When LiUBrF4 in #12 is calculated with r²SCAN+U, the first-neighbor distance r(Li–F) is 1.83 Å, the first-neighbor distance r(U–F) is 2.12 Å and the first-neighbor distance r(U–Br) is 2.93 Å.
We ran r²SCAN+U shifted to the HSE06 gap on Fe8O9 in #2 and found that its calculated E_onset − E_g is 0.10 eV, its direct absorption onset at α = 10 μm⁻¹ is 2.10 eV, its coefficient of direct absorption for 589 nm light is 11 per μm and its ideal solar cell efficiency for a 0.5 μm thick absorber with direct absorption only is 21.3 %.
When RuMo2Te4 in #2 is calculated with r²SCAN+rVV10, the bandgap pressure coefficient α_P is -69.4 meV/GPa, the calculated bandgap volume deformation potential α_V is 3.23 eV, the calculated V(∂E_g^dir/∂V) is 1.62 eV and the bulk modulus is 46.6 GPa.
When RbLaF4 in P4/mmm is calculated with r²SCAN shifted to the HSE06 gap, the direct absorption onset at α = 1 μm⁻¹ is 9.32 eV, the calculated E_onset − E_g is 0.76 eV, the direct absorption onset at α = 10 μm⁻¹ is 9.41 eV, the coefficient of direct absorption for 589 nm light is 0.00 per μm and the ideal solar cell efficiency for a 0.5 μm thick absorber with direct absorption only is 0.0 %.
We ran DFT-r2SCAN on La3Ni8Ga in #160 and found that its reflectivity (450 nm) is 54 %, its reflectivity (550 nm) is 55 %, its reflectivity (633 nm) is 56 % and its reflectivity (650 nm) is 56 %.
When KAg2IrF8 in P2/m is calculated with DFT-r2SCAN, the volume per atom is 14.9 Å^3/atom.
When SrIrAl2 in Cmcm is calculated with DFT-r2SCAN, the bulk resistivity times mean free path along the axis where the product is largest is 69.1 ×10⁻¹⁶ Ω m².
We ran DFT-r2SCAN on Ca2CePuN4 in #10 and found that its first-neighbor distance r(Pu–N) is 2.36 Å, its first-neighbor distance r(Ce–N) is 2.40 Å and its first-neighbor distance r(Ca–N) is 2.56 Å.
When Cu3GaCr8Se16 in #160 is calculated with DFT-r2SCAN, the band center ε_3d − E_F of occupied Cr states is -2.21 eV, the occupation n_4p per Se atom is 4.6 and the band center ε_4p − E_F of occupied Se states is -3.13 eV.
We ran DFT-r2SCAN on HfTaAg in #129 and found that its elastic constant C11 is 201 GPa, its elastic constant C12 is 113 GPa, its elastic constant C13 is 120 GPa, its elastic constant C33 is 195 GPa, its elastic constant C44 is 78.4 GPa and its elastic constant C66 is 79.2 GPa.
We ran DFT-r2SCAN on MgCoIn5 in #123 and found that its elastic constant C11 is 95.1 GPa, its elastic constant C12 is 35.9 GPa, its elastic constant C13 is 44.3 GPa, its elastic constant C33 is 70.4 GPa, its elastic constant C44 is 8.4 GPa and its elastic constant C66 is 20.1 GPa.
We ran r²SCAN+U on Cs2AgCo3F12 in #12 and found that its saturation magnetization is 0.16 T.
When Zn3MnFe8O16 in #115 is calculated with r²SCAN+U, the effective hole mass parallel to the ab plane is 2.0 mₑ.
When MgPt4ZnGa2 in #166 is calculated with DFT-r2SCAN, the occupation n_4p per Ga atom is 2.6 and the band center ε_4p − E_F of occupied Ga states is -4.62 eV.
We ran DFT-r2SCAN on Chevrel-phase HgMo6S8 and found that its average Bader charge of Hg is 0.61 e, its average Bader charge of Mo is 1.04 e and its average Bader charge of S is -0.86 e.
When La2Pd5P2 in P4/mmm is calculated with DFT-r2SCAN, the volume-normalised absorption cross-section of a small spherical particle in water over 400–700 nm is 16 μm²/μm³ and the volume-normalised absorption cross-section of a small spherical particle in water over 700–1350 nm is 5.2 μm²/μm³.